Task: estimate the PBEsol result for tetragonal GaK₂H₅ (space group P4/mmm).
Answer: minimum optical phonon frequency ω_min at the Γ point (imaginary modes negative) 92.05 cm-1

Q: What does PET-OMAD-S (machine-learned potential) give for orthorhombic SnCdPb₂S₄ (space group Pmm2)?
A: The minimum optical phonon frequency ω_min at the Γ point (imaginary modes negative) is -34.65 cm-1.